At the r²SCAN+rVV10 level, the reaction SiMe3(NMe2) → SiMe3* + NMe2* (dissociative adsorption) on bare (0001)-oriented α-Al<sub>2</sub>O<sub>3</sub> substrate (1.37 nm² cell) shows a net Bader charge of the reacting O atom at the saddle point of -1.69 e, a net Bader charge of the reacting Al atom at the saddle point of 2.56 e, a net Bader charge of the reacting Si atom at the saddle point of 2.96 e and a net Bader charge of the reacting N atom at the saddle point of -1.53 e.

At the r²SCAN+rVV10 level, the reaction O-[C4H12NSi]* + AlMe3 → O-AlMe2* + [C4H12NSi]Me (AlMe3 = trimethylaluminium) at a full inhibitor layer of bis(dimethylamino)dimethylsilane (bound by SiMe2(NMe2)2 + H* → SiC4H12N* + C2H7N; 2.1 per nm²), less one molecule per cell, on amorphous SiO2 with 4.1 OH per nm² (1.45 nm² cell) (remark: one patch of a glass that a learned potential made; the reference layer relaxed to a lower form; the slab has a lower form) shows a net Bader charge of the reacting O atom at the TS of -1.71 e, a net Bader charge of the reacting Si atom at the TS of 2.98 e, a net Bader charge of the reacting Al atom at the TS of 2.43 e and a net Bader charge of the reacting C atom at the TS of -0.79 e.

According to r²SCAN+rVV10, the reaction O-H* + HfCp(NMe2)3 → O-Hf(C5H5)(NMe2)2* + HNMe2 (HfCp(NMe2)3 = (cyclopentadienyl)tris(dimethylamido)hafnium) at a full inhibitor layer of 2,2,6,6-tetramethyl-3,5-heptanedione (enol) (bound by Hthd + OH* → C11H19O2* + H2O; 1.7 per nm²), less one molecule per cell, on amorphous HfO<sub>2</sub> with 6.7×10¹⁴ OH/cm² (1.19 nm² cell) (remark: one patch of a glass that a learned potential made) has a net Bader charge of the reacting O atom at the TS of -1.34 e, a net Bader charge of the reacting H atom at the TS of 0.61 e, a net Bader charge of the reacting Hf atom at the TS of 2.42 e and a net Bader charge of the reacting N atom at the TS of -1.24 e.